First-principles data

monoclinic Zr2SnGeSi2N8 [Pm, no. 6] / LDA (remark: doubtful: it includes the strain energy of another functional's geometry) / mixing energy relative to Sn3GeSi2N8 and Zr3GeSi2N8 in the Pm structure: -11.33 meV per atom
monoclinic ZrSn2GeSi2N8 [Pm, no. 6] / LDA (remark: doubtful: it includes the strain energy of another functional's geometry) / mixing energy relative to Sn3GeSi2N8 and Zr3GeSi2N8 in the Pm structure: 0.995 meV per atom